Computed values

compound  symmetry  system  experimental value  theory  result
tetragonal perovskite barium titanium oxide  -  (100)-plane biaxial strain: +2.4%  -  PBE+U  lowest optical phonon at the zone centre (negative if imaginary) -152.5 cm⁻¹
rutile germanium oxide  -  +6.75% shear deformation between [100] and [001]  -  PET-MAD-S 1.6 (machine-learned potential)  lowest optical phonon at the zone centre (negative if imaginary) 160.5 cm⁻¹
Ge4ScBi3Te10  Pm  -  -  PET-MAD-S 1.6 (machine-learned potential)  lowest optical phonon at the zone centre (negative if imaginary) -90.35 cm⁻¹
InBP2  P-4m2  (001)-plane biaxial strain: +3%  -  PBE+D4  lowest optical phonon at the zone centre (negative if imaginary) 114.5 cm⁻¹
hexagonal H4NF  -  +2.25% shear deformation between [1-100] and [0001]  unstrained H4NF (solid, P63mc): refractive index = 1.315 (at 589 nm, hexagonal)  PBE  lowest optical phonon at the zone centre (negative if imaginary) 61.26 cm⁻¹; mean electronic relative permittivity 1.779; long-wavelength refractive index (mean over directions) 1.334
Ni2CoPd  P-6m2  -  -  EAM (force field)  lowest optical phonon at the zone centre (negative if imaginary) 69.10 cm⁻¹
InGa3Se4  P3m1  -  -  PET-OMAD-S+D3(BJ) (machine-learned potential)  lowest optical phonon at the zone centre (negative if imaginary) 24.07 cm⁻¹
Si5GeP8  Pm  -  -  SevenNet-0 (machine-learned potential)  lowest optical phonon at the zone centre (negative if imaginary) -66.27 cm⁻¹
NiCu2Al  F-43m  under 1.5 GPa  -  WC  lowest optical phonon at the zone centre (negative if imaginary) 184.0 cm⁻¹
L12 Pd3Fe  Pm-3m  -  -  PET-OMat-S (machine-learned potential)  lowest optical phonon at the zone centre (negative if imaginary) 128.9 cm⁻¹
YZn3PAs2  P-6m2  -  -  PET-OMAD-S (machine-learned potential)  lowest optical phonon at the zone centre (negative if imaginary) 28.90 cm⁻¹
CsLiSe2  P63/mmc  -  -  PET-OMat-S (machine-learned potential)  lowest optical phonon at the zone centre (negative if imaginary) -150.7 cm⁻¹
MoSSe  -  2D form, +2.4% equibiaxial in-plane strain  -  PET-OMAD-S (machine-learned potential)  lowest optical phonon at the zone centre (negative if imaginary) 118.7 cm⁻¹
K2PdC2  P-3m1  -  -  PBEsol  lowest optical phonon at the zone centre (negative if imaginary) 52.67 cm⁻¹; mean electronic relative permittivity 5.668; long-wavelength refractive index (mean over directions) 2.381
PtCoSe2  R-3m  -  -  PET-OMAD-S (machine-learned potential)  lowest optical phonon at the zone centre (negative if imaginary) 60.08 cm⁻¹
Ba4Zr3TaO12  Im-3m  -  -  MACE-MPA-0 (machine-learned potential)  lowest optical phonon at the zone centre (negative if imaginary) 74.04 cm⁻¹